First-principles data

crystal; symmetry; case; functional; remark; density of states within about 0.2 eV of the Fermi level [states/eV per atom]
Hf2S; P63/mmc; at 12 GPa; r2SCAN; doubtful: the average over energy may be far from the value at the Fermi level itself, and can even change the other way; 0.361